Computed values

## bare Si(100) slab with p(2×2) dimer buckling, etch step XeF2(g) → 2 F (each on 1 Si) + Xe (near the surface, with no covalent bond to it) (XeF2 breaking its Xe-F bond), 1.18 nm² cell
r²SCAN+rVV10 results
remark: not checked against measurements; no saddle was found
activation energy relative to the start of the reaction path: 0.00 eV